{"formula": "Ca2CuFeO4", "sg": "P4/mmm", "case": "+2.4% biaxial strain in the (001) plane", "xc": "PBE+rVV10L", "density of states within about 0.2 eV of the Fermi level [states/eV per atom]": 0.312, "spin polarisation near the Fermi level [%]": -51.42, "largest spin moment on one atom [μB]": 3.082, "energy relative to the unstrained cell [meV/atom]": 15.54, "mean in-plane stress, positive in tension [GPa]": 8.920}
{"formula": "ZrAg₅Sn₂", "sg": "Pmm2, No. 25", "xc": "vdW-DF-C09", "density of states within about 0.2 eV of the Fermi level [states/eV per atom]": 0.440}
{"formula": "Sr₂IrO₄", "sg": "I4/mmm, No. 139", "case": "under an applied pressure of 1.5 GPa", "xc": "LDA", "density of states within about 0.2 eV of the Fermi level [states/eV per atom]": 0.482}
{"formula": "MnP-type CrP", "sg": "Pnma, No. 62", "xc": "r²SCAN", "density of states within about 0.2 eV of the Fermi level [states/eV per atom]": 0.725}
{"formula": "fcc Ta", "xc": "PBE", "density of states within about 0.2 eV of the Fermi level [states/eV per atom]": 1.231, "mean Fermi velocity [10⁵ m/s]": 5.507}
{"formula": "Ag3Sb", "sg": "P-6m2", "case": "+2% biaxial strain in the (0001) plane", "xc": "LAK", "remark": "doubtful", "density of states within about 0.2 eV of the Fermi level [states/eV per atom]": 0.331, "mean Fermi velocity [10⁵ m/s]": 10.14}
{"formula": "Bi₂FeAlO₆", "sg": "C2/m, No. 12", "xc": "WC", "density of states within about 0.2 eV of the Fermi level [states/eV per atom]": 0.289, "spin polarisation near the Fermi level [%]": -59.37}
{"formula": "zinc-blende NbN", "sg": "F-43m", "xc": "LDA", "density of states within about 0.2 eV of the Fermi level [states/eV per atom]": 0.663}
{"formula": "CuS", "sg": "P4₂/mmc, No. 131", "case": "+2% biaxial strain parallel to (001)", "xc": "PBEsol+D3(BJ)", "density of states within about 0.2 eV of the Fermi level [states/eV per atom]": 0.381, "mean Fermi velocity [10⁵ m/s]": 6.450}
{"formula": "Cd₂NF", "sg": "P3̄m1, No. 164", "xc": "PBE", "density of states within about 0.2 eV of the Fermi level [states/eV per atom]": 0.200, "mean Fermi velocity [10⁵ m/s]": 2.030}
{"formula": "HfVTiO₆", "sg": "P3m1, No. 156", "xc": "PBEsol+U", "density of states within about 0.2 eV of the Fermi level [states/eV per atom]": 0.263, "spin polarisation near the Fermi level [%]": 99.96, "largest spin moment on one atom [μB]": 1.112}
{"formula": "AlMo", "sg": "P4/mmm, No. 123", "xc": "LDA", "density of states within about 0.2 eV of the Fermi level [states/eV per atom]": 0.671, "mean Fermi velocity [10⁵ m/s]": 6.807}
{"formula": "CdLiBi", "sg": "P4/nmm, No. 129", "xc": "PBEsol", "density of states within about 0.2 eV of the Fermi level [states/eV per atom]": 0.353, "shear modulus (Hill average) [GPa]": 15.72, "Young's modulus (Hill average) [GPa]": 41.78, "elastic constant C11 [GPa]": 65.32, "elastic constant C12 [GPa]": 43.45, "elastic constant C13 [GPa]": 28.72}
{"formula": "Co₂In", "sg": "P6₃/mmc, No. 194", "case": "under an applied pressure of 16 GPa", "xc": "PBEsol", "density of states within about 0.2 eV of the Fermi level [states/eV per atom]": 1.655, "spin polarisation near the Fermi level [%]": -67.96, "largest spin moment on one atom [μB]": 1.381}
{"formula": "InBNAs", "sg": "P3m1, No. 156", "xc": "rev-vdW-DF2", "density of states within about 0.2 eV of the Fermi level [states/eV per atom]": 0.375}
{"formula": "Co2GeSi", "sg": "P21/m", "xc": "optB86b-vdW", "density of states within about 0.2 eV of the Fermi level [states/eV per atom]": 0.604, "spin polarisation near the Fermi level [%]": -10.96, "largest spin moment on one atom [μB]": 0.296}
{"formula": "ZrSi2C2Sn", "sg": "P3m1", "xc": "rev-vdW-DF2", "density of states within about 0.2 eV of the Fermi level [states/eV per atom]": 0.538}
{"formula": "A7 Sb", "case": "+2.25% biaxial strain parallel to (0001)", "xc": "WC", "remark": "doubtful", "density of states within about 0.2 eV of the Fermi level [states/eV per atom]": 0.082}
{"formula": "Sb₂GaAs₃", "sg": "P3m1, No. 156", "xc": "r²SCAN", "density of states within about 0.2 eV of the Fermi level [states/eV per atom]": 0.198}
{"formula": "Ni₂AlAs", "sg": "Pmc2₁, No. 26", "case": "+1% biaxial strain parallel to (100)", "xc": "r2SCAN+rVV10", "density of states within about 0.2 eV of the Fermi level [states/eV per atom]": 0.334}
{"formula": "TiW2Al", "sg": "Fm-3m", "xc": "LDA", "density of states within about 0.2 eV of the Fermi level [states/eV per atom]": 1.419, "mean Fermi velocity [10⁵ m/s]": 3.038}
{"formula": "YNi₂B₂C", "sg": "I4/mmm, No. 139", "xc": "PW91", "density of states within about 0.2 eV of the Fermi level [states/eV per atom]": 0.494}
{"formula": "Zr₃C₂", "sg": "P6₃/mmc, No. 194", "xc": "vdW-DF-C09", "density of states within about 0.2 eV of the Fermi level [states/eV per atom]": 0.258}
{"formula": "Ni₃Cu₃Sn₂", "sg": "Pm, No. 6", "case": "strained +3% in shear between [010] and [001]", "xc": "PBEsol", "density of states within about 0.2 eV of the Fermi level [states/eV per atom]": 0.484, "energy relative to the unstrained cell [meV/atom]": 2.117, "shear stress [GPa]": 1.763}
{"formula": "ordered Ta₀.₄Nb₀.₆N", "sg": "C2/m, No. 12", "case": "under an applied pressure of 16 GPa", "xc": "r²SCAN", "density of states within about 0.2 eV of the Fermi level [states/eV per atom]": 0.329}
{"formula": "RhCo4Ni", "sg": "P3m1", "xc": "BLYP", "density of states within about 0.2 eV of the Fermi level [states/eV per atom]": 1.227, "spin polarisation near the Fermi level [%]": -48.06, "largest spin moment on one atom [μB]": 1.698}
{"formula": "ordered Hg₁.₅Zn₁.₅Ga", "sg": "Amm2, No. 38", "xc": "PBEsol", "remark": "doubtful", "density of states within about 0.2 eV of the Fermi level [states/eV per atom]": 0.369}
{"formula": "WHfS₄", "case": "free-standing 2D crystal", "xc": "WC", "density of states within about 0.2 eV of the Fermi level [states/eV per atom]": 0.511}
{"formula": "tetragonal WSi2", "sg": "I4/mmm", "case": "-1% uniaxial strain along [100]", "xc": "rev-vdW-DF2", "density of states within about 0.2 eV of the Fermi level [states/eV per atom]": 0.098, "energy relative to the unstrained cell [meV/atom]": 1.648, "uniaxial stress, positive in tension [GPa]": -3.905}
{"formula": "HfSiTe", "case": "free-standing 2D crystal, +2% equibiaxial in-plane strain", "xc": "BLYP", "remark": "doubtful", "density of states within about 0.2 eV of the Fermi level [states/eV per atom]": 0.288, "energy relative to the unstrained cell [meV/atom]": 9.657}
{"formula": "Ba₂ZrMoO₆", "sg": "Fm3̄m, No. 225", "case": "uniaxial strain ε = -3.6% along [111]", "xc": "LDA", "density of states within about 0.2 eV of the Fermi level [states/eV per atom]": 0.372, "energy relative to the unstrained cell [meV/atom]": 12.92, "uniaxial stress, positive in tension [GPa]": -8.697}
{"formula": "simple cubic BaBiO₃", "case": "R32 phase prior to relaxation", "xc": "PBE", "density of states within about 0.2 eV of the Fermi level [states/eV per atom]": 0.172, "energy relative to the Fm-3m structure [meV/atom]": 0.89}